Calculated properties

We ran rev-vdW-DF2//r²SCAN+rVV10 on the reaction MoHOBr2* + H2 → MoH2Br2(OH)* on Si(100)-(2×1), with one H on each dimer atom, carrying the product of MoO2Br2 → MoOBr2(H)* + O* (with what it took from the surface in brackets) (1.18 nm² supercell) (remark: not checked against measurements; a higher saddle may lie on the way) and found that its activation energy Ea referenced to the adsorbed state is 1.48 eV and its ΔE‡ relative to the separated reactants is 1.42 eV.